{"formula": "Sc₅Si₂Se₂", "sg": "Cmce, #64", "xc": "r²SCAN", "states at the Fermi level [per eV per atom]": 0.57}
{"formula": "AgNb₂Se₂S₄", "sg": "C2/m, #12", "xc": "r2SCAN+rVV10", "states at the Fermi level [per eV per atom]": 0.60}
{"formula": "TaNb₆Mo", "sg": "Cmmm, #65", "xc": "r²SCAN", "states at the Fermi level [per eV per atom]": 1.17}
{"formula": "Sc5Hf5Sn6", "sg": "Amm2", "xc": "r²SCAN", "states at the Fermi level [per eV per atom]": 0.49}
{"formula": "ZrTi₂NbN₄", "sg": "P2/m, #10", "xc": "r²SCAN", "states at the Fermi level [per eV per atom]": 0.42}
{"formula": "MnCu₇", "sg": "Fm3̄m, #225", "xc": "r²SCAN", "states at the Fermi level [per eV per atom]": 0.33}
{"formula": "Ce₄B₂N₅", "sg": "C2/m, #12", "xc": "r²SCAN", "states at the Fermi level [per eV per atom]": 0.59}
{"formula": "HgCdOSe", "sg": "Pca2₁, #29", "xc": "r²SCAN", "states at the Fermi level [per eV per atom]": 0.009}